Simulation summary

Within PBE0-D3(BJ), the gas-phase reaction WO2(NMe2)2 → WO2H(NMe2) + MeN=CH2 (remark: not checked against measurements) is found to have a one-step enthalpy of the transition state relative to the reactants at 298 K of 215.2 kJ/mol and a Δ‡S (one step, 298 K, 1 bar) of -6 J/(mol K).